Calculated properties

RPBE predicts that the Ba3 Ge5 (111) surface (Cmcm) has an E_ads(O) from RPBE of -0.93 eV, an E_ads of CO (RPBE) of -0.40 eV and a RPBE adsorption energy difference ΔE_O − ΔE_CO of -0.53 eV.
RPBE gives the C3 Si1 V4 (10-10) surface (P6_3/mmc) an E_ads(O) from RPBE of -0.989 eV.
RPBE gives Al1 Co2 Si2 (P-3m1) (remark: −0.49 eV on another face) an E_ads(O) from RPBE of 0.11 eV.
RPBE gives the C4 Hf1 Sc5 (100) surface (C2/m) an E_ads(O) from RPBE of -3.38 eV.
RPBE predicts that the Ni1 Pd1 Si1 (11-21) surface (P-62m) has an E_ads(O) from RPBE of -0.04 eV, an E_ads of CO (RPBE) of -1.40 eV and a RPBE adsorption energy difference ΔE_O − ΔE_CO of 1.36 eV.
RPBE gives the Ca1 Fe4 La3 O12 (12-1) surface (Pm) an E_ads(O) from RPBE of 1.06 eV, an E_ads(Cl) from RPBE of -0.66 eV and an oxygen adsorption energy minus chlorine adsorption energy calculated with the RPBE functional of 1.72 eV.
RPBE predicts that the (110) surface of RaCoO2 (Cmcm) (slab: large) has an E_ads(O) from RPBE of 0.85 eV.
RPBE gives the Nb4AlC3 MAX phase (0001) surface (slab: large) an E_ads(O) from RPBE of -1.846 eV.
RPBE gives Hf5ZrN6 (C2/m) an E_ads(O) from RPBE of -1.25 eV.
RPBE gives Ge1 Hf2 (I4/mcm) an E_ads(O) from RPBE of -2.848 eV.
RPBE predicts that the Ce1 In3 (111) surface (Pm-3m) has an E_ads(O) from RPBE of -0.98 eV, an E_ads of CO (RPBE) of -0.69 eV and a RPBE adsorption energy difference ΔE_O − ΔE_CO of -0.29 eV.
RPBE gives the As4 Ga4 S1 Zn1 (11-20) surface (R3m) (remark: relaxed again to a volume 9% larger than its try's) an E_ads(O) from RPBE of 0.91 eV.
RPBE gives the Bi3 Pt2 Te1 (0001) surface (P-3m1) (slab: large) an E_ads(O) from RPBE of 1.53 eV.
RPBE predicts that the Ga1 Nd4 Ni3 (100) surface (Pmm2) (slab: large) has an E_ads(O) from RPBE of -2.61 eV.
RPBE gives the C1 Sn1 Zr3 (130) surface (Cmcm) an E_ads(O) from RPBE of -2.98 eV.
RPBE predicts that the B1 Co6 Si2 (11-21) surface (P-62m) has an E_ads(O) from RPBE of -0.663 eV.
RPBE gives the Ti2GeC MAX phase (10-10) surface (P6_3/mmc) an E_ads(O) from RPBE of -0.791 eV.
RPBE predicts that γ′-Cu3Al (remark: +0.07 eV on another face) has an E_ads(O) from RPBE of 0.29 eV.
RPBE gives the (10-12) surface of LaMgNi2Si2 (P-3m1) an E_ads(O) from RPBE of -1.59 eV, an E_ads of OH (RPBE) of -0.94 eV and a RPBE adsorption energy difference ΔE_O − ΔE_OH of -0.65 eV.
RPBE predicts that the Fe3 Ir5 (221) surface (Cmmm) has an E_ads(O) from RPBE of 0.11 eV, an E_ads of CO (RPBE) of -1.95 eV and a RPBE adsorption energy difference ΔE_O − ΔE_CO of 2.06 eV.
RPBE gives the Ag2 Pd5 Sb1 (114) surface (I4/mmm) an E_ads(O) from RPBE of 1.86 eV.
RPBE predicts that the Hf1 Se1 Ta1 (110) surface (P4/nmm) (slab: large) has an E_ads(O) from RPBE of -2.34 eV.
RPBE gives the Ca1 Pd1 Sn1 (101) surface (Pnma) an E_ads(O) from RPBE of -0.71 eV, an E_ads of CO (RPBE) of -0.96 eV and a RPBE adsorption energy difference ΔE_O − ΔE_CO of 0.25 eV.
RPBE predicts that the Cu1 Ge1 P3 Si1 (010) surface (Cm) has an E_ads(O) from RPBE of 0.22 eV, an E_ads of CO (RPBE) of -0.38 eV and a RPBE adsorption energy difference ΔE_O − ΔE_CO of 0.60 eV.
RPBE predicts that the Ga2 Hf5 N3 (01-12) surface (R-3m) has an E_ads(O) from RPBE of -1.969 eV.
RPBE predicts that the Mo1 Nb3 (111) surface (Pm-3n) (slab: large) has an E_ads(O) from RPBE of -2.49 eV.
RPBE gives the L10 FePd (101) surface (slab: large) an E_ads(O) from RPBE of -0.054 eV.
RPBE predicts that the As2 Cu2 Li1 (11-1) surface (C2/m) has an E_ads(O) from RPBE of 1.085 eV, an E_ads of OOH (RPBE) of 3.32 eV and a RPBE adsorption energy difference ΔE_O − ΔE_OOH of -2.23 eV.
RPBE gives Pd6 S1 (P-31c) an E_ads(O) from RPBE of 1.33 eV, an E_ads(C) from RPBE of 1.60 eV and a carbon adsorption energy minus oxygen adsorption energy calculated with the RPBE functional of 0.278 eV.
RPBE gives the (100) surface of rock-salt ThC (Fm-3m) an E_ads(O) from RPBE of -1.13 eV.
RPBE predicts that the Ge1 Y1 Zn1 (10-14) surface (P6_3/mmc) has an E_ads(O) from RPBE of -2.051 eV.
RPBE gives the (10-1) surface of Hf2NiP (P21/m) an E_ads(O) from RPBE of -1.73 eV, an E_ads(N) from RPBE of -1.78 eV and a nitrogen adsorption energy minus oxygen adsorption energy calculated with the RPBE functional of -0.05 eV.